Simulation summary

At the r2SCAN meta-GGA level, Mg$_{2}$CuLaS$_{4}$ (Cmcm, #63) shows a distance to the convex hull of 48 meV atom⁻¹, a cohesive energy E$_{c}$ of 4.53 eV atom⁻¹ and a crystal density of 4.08 g/cm³.
At the HSE06 hybrid DFT level, SrSbS$_{2}$I (P2$_{1}$/m, #11) shows a calculated E$_{g}$ (direct) of 2.80 eV, a calculated band-gap energy (incl. SOC) of 2.37 eV and a calculated minimum direct band gap with spin-orbit coupling of 2.73 eV.
According to r2SCAN meta-GGA, Ir$_{3}$NiMg$_{2}$Ge$_{4}$ (P$\bar{4}$m2, #115) has a volume of 16 A^3/atom.
At the r2SCAN meta-GGA level, Cu3MnSe4 (I-42m) shows a principal component of the electric field gradient at the manganese site of 0.01 ×10²¹ V/m², a principal component of the electric field gradient at the selenium site of -0.68 ×10²¹ V/m² and an electric field gradient asymmetry η at the selenium nucleus of 0.56.